DFT results

HSE predicts that interstitial Ta in beta-Si3N4 in P63/m (charge 0, spin 1/2, about S6 symmetry, nucleus: Si with 4 N at 1.72 to 1.74 Å, 4.55 Å from the atom with the most spin, mean of 6 alike) (remark: the isotropic part lacks core polarization) has a weakest principal silicon-29 hyperfine coupling of 0.33 MHz, a ²⁹Si principal hyperfine coupling constant (intermediate in magnitude) of 0.78 MHz and a largest-magnitude principal value of the ²⁹Si hyperfine tensor of 0.97 MHz.
CCSD(T)//ωB97X-D3(BJ) gives the gas-phase DEA reaction TeCl(SH) + e⁻ → Te(SH) + Cl⁻ (remark: not checked against measurements) a thermochemical reaction threshold ΔE(0 K) of -0.97 eV.
r²SCAN with HSE06 band edges predicts that O-site P (P_O) in ferroelectric orthorhombic zirconium(IV) oxide (on the 4a site with 3 Zr + 1 O neighbours at a mean 2.23 Å) (remark: a further charge may be stable; this method missed its lab check) has a highest thermodynamically stable charge state of 5 e and a lowest stable charge state of -1 e.
a collision-limit estimate on ωB97M-V//PBE0-D3(BJ) gives the gas-phase reaction ZnCl(NHiPr) → ZnCl + NHiPr (remark: not checked against measurements) an upper limit of log10 k∞ (k∞ in s⁻¹) at 200 °C of -16.2, an upper limit of log10 k∞ (k∞ in s⁻¹) at 300 °C of -10.0 and an upper limit of log10 k∞ (k∞ in s⁻¹) at 400 °C of -5.7.
LC-ωPBE-D3(BJ)/SMD//B3LYP-D4 with no outer waters and a literature proton hydration energy gives the aqueous half-reaction [Ce(H2PO4)(H2O)8]³⁺ + e⁻ ⇌ [Ce(H2PO4)(H2O)7]²⁺ + H2O (ligand, in any protonation state: phosphate) (remark: the same calculation in ωB97M-V/SMD missed its lab check; the method's mean absolute error on like measurements is 0.44 V) a standard electrode potential vs SHE of 2.92 V.
HSE gives w-GaN with 25% Sc on the cation sublattice, ordered as complete columns parallel to c (stress-free, Ga36Sc12N48 cell) a cell parameter a of 3.274 angstrom and a c of 5.198 angstrom.
r²SCAN+rVV10//rev-vdW-DF2 gives the reaction acac* → CH3CCHC(CH3)O* + O* on Al-terminated RuAl(100) (acac: acetylacetonate) (remark: the same calculation in rev-vdW-DF2 missed its lab check) an E_TS − E_IS, with the adsorbed reactant as initial state of 0.67 eV.
ωB97M-V//ωB97X-D3(BJ) predicts that the gas-phase dissociation Rh(thd)⁻ → Rh⁻ + thd (thd: 2,2,6,6-tetramethyl-3,5-heptanedionato) (remark: not checked against measurements; a ground state's spin is unsure; spin-contaminated; an atom's spin-orbit lowering may be too small) has a 0 K dissociation energy of 3.16 eV.
a collision-limit estimate on ωB97M(2)//PBE0-D3(BJ) gives the gas-phase reaction Mg(OtBu)2 → Mg(OtBu) + OtBu (remark: not checked against measurements) an upper limit of log10 k∞ (k∞ in s⁻¹) at 200 °C of -24.1, an upper limit of log10 k∞ (k∞ in s⁻¹) at 300 °C of -16.5 and an upper limit of log10 k∞ (k∞ in s⁻¹) at 400 °C of -11.3.
HSE06 (partly with r²SCAN force constants) + T-matrix and Boltzmann transport predicts that C-site Be (Be_C) in 4H-carborundum in P6_3mc, #186 (4H polytype, quasi-cubic (k) C site, charge +4, Be relaxed off the site, like an interstitial beside a vacancy, no free-carrier scattering, averaged over directions) (remark: the same calculation in r2SCAN missed its lab check on dopants that give free carriers; the defect's scattering is probably a little low; rough, as it's largely extrapolated to long waves; from a small supercell, whose images affect the defect strongly) has a lattice thermal conductivity κ_L (300 K, 1e21 defects/cm³) of 88.5 W/(m K).
LAK on r²SCAN geometries gives an In atom (neighbours O at 2.07, 2.07, 2.13, 2.20 and 2.31 Å; nearest metal Ga at 3.21 Å; 3.05 Å from the defect) at interstitial H (charge 0; as H on metal; nearest metals Zn at 1.7 Å, Zn at 1.8 Å, Ga at 2.9 Å, In at 3.0 Å and Zn at 3.1 Å) in amorphous multicomponent oxide with In, Ga and Zn cations in a mole ratio of 5:1:6 (remark: a learned potential made the glass; the structure isn't a minimum in HSE06; the isotropic part lacks core polarization; this form is never the stable one in HSE06) an isotropic hyperfine parameter a for In-115 of -51.5 MHz, an A_min(¹¹⁵In) (hyperfine principal value of smallest magnitude) of -49.7 MHz, a principal ¹¹⁵In hyperfine coupling constant of intermediate magnitude of -51.5 MHz and a ¹¹⁵In A-tensor principal value (largest by absolute value) of -53.3 MHz.
rev-vdW-DF2//r²SCAN+rVV10 gives the reaction O-Si(nPr)Cl2* + H2O → O-Si(nPr)Cl(OH)* + HCl (co-reactant's ligand exchange; following O-H* + Si(nPr)Cl3 → O-Si(nPr)Cl2* + HCl; the grafted Si is bonded to one O of the surface) on low-cristobalite SiO2(101) with 4.9 single silanol groups per square nanometre (1.63 nm² cell) (remark: r2SCAN+rVV10 missed its lab check on barriers) an activation barrier relative to the adsorbed state of 0.66 eV, an E_TS − E(separated reactants) of 0.12 eV, an E_a,rev (from adsorbed products) of 0.85 eV and a ΔE‡_overall, largest rise from any state to a subsequent one, desorption step included of 0.66 eV.